First-principles data

KLi2I3 (#115), 4 GPa | DFT-PBEsol (remark: without LO-TO splitting) | ω_max(Γ) 433 cm-1
In4HfO8 (C2/m) | DFT-HSE06 | formation enthalpy -2.01 eV per atom
In5NP4 (#160), +1.5% [0001] uniaxial strain | HISS | calculated energy band gap 0.18 eV
RbAlO2 (I-42d) | DFT-PBEsol | calculated energy band gap 3.94 eV
ordered Si0.5Ge0.25Sn0.25 (#166) | TM | N(E) within ~0.2 eV of E_F 0.048 states/eV per atom
Rb2LaAgI6 (P-3m1) | r2SCAN+D4 (remark: without LO-TO splitting) | ω_max(Γ) 152 cm-1
ZnCu2Br4 (#111) | DFT-PBEsol | formation enthalpy -0.62 eV per atom
IrMnTe (#216) | DFT-PBEsol | bulk modulus K 145 GPa